Task: estimate the r2SCAN meta-GGA result for Y3Au2Zn2Si4 [Immm].
Answer: interband ε2 (0.5 eV) 39, interband ε2 (0.75 eV) 30, interband ε2 (1 eV) 22, interband ε2 (1.25 eV) 18, interband ε2 (1.5 eV) 17 and interband ε2 (2 eV) 17

Q: What does r2SCAN meta-GGA give for Ti4IrGa [C2/m]?
A: The interband ε2 (0.5 eV) is 33, the interband ε2 (0.75 eV) is 39, the interband ε2 (1 eV) is 41, the interband ε2 (1.25 eV) is 38, the interband ε2 (1.5 eV) is 36 and the interband ε2 (2 eV) is 28.

Task: estimate the r2SCAN meta-GGA result for Nb3Cr2Ru [P4/mmm].
Answer: interband ε2 (0.5 eV) 59, interband ε2 (0.75 eV) 30, interband ε2 (1 eV) 29, interband ε2 (1.25 eV) 33, interband ε2 (1.5 eV) 34 and interband ε2 (2 eV) 37

Q: What does r2SCAN meta-GGA give for CuAu2Zn4 [R-3m]?
A: The interband ε2 (3 eV) is 7.2 and the interband ε2 (5 eV) is 4.1.

Q: What does r2SCAN meta-GGA give for Y3As2S [P-3m1]?
A: The interband ε2 (3 eV) is 8.6 and the interband ε2 (5 eV) is 8.5.

Q: What does r2SCAN meta-GGA give for La4Rh3Ga16 [P4/mmm]?
A: The interband ε2 (3 eV) is 15 and the interband ε2 (5 eV) is 9.2.

Task: estimate the r2SCAN meta-GGA result for AlHf4S8 [F-43m].
Answer: interband ε2 (0.5 eV) 22, interband ε2 (0.75 eV) 13, interband ε2 (1 eV) 9.4, interband ε2 (1.25 eV) 3.6, interband ε2 (1.5 eV) 2.3 and interband ε2 (2 eV) 1.2

Task: estimate the r2SCAN meta-GGA result for Ti3NbPd2 [P4/mmm].
Answer: interband ε2 (0.5 eV) 77, interband ε2 (0.75 eV) 67, interband ε2 (1 eV) 54, interband ε2 (1.25 eV) 36, interband ε2 (1.5 eV) 33 and interband ε2 (2 eV) 16

Q: What does r2SCAN meta-GGA give for Fe2Co3 [C2/m]?
A: The interband ε2 (3 eV) is 17 and the interband ε2 (5 eV) is 5.1.

Q: What does r2SCAN meta-GGA give for PtIr5S8 [F-43m]?
A: The interband ε2 (3 eV) is 15 and the interband ε2 (5 eV) is 8.1.

Task: estimate the r2SCAN meta-GGA result for Ca2Ni3Ge2 [C2/m].
Answer: interband ε2 (0.5 eV) 65, interband ε2 (0.75 eV) 38, interband ε2 (1 eV) 25, interband ε2 (1.25 eV) 20, interband ε2 (1.5 eV) 18 and interband ε2 (2 eV) 13

Task: estimate the r2SCAN meta-GGA result for MgTa4Ru5 [P4/mmm].
Answer: interband ε2 (0.5 eV) 51, interband ε2 (0.75 eV) 46, interband ε2 (1 eV) 29, interband ε2 (1.25 eV) 26, interband ε2 (1.5 eV) 21 and interband ε2 (2 eV) 20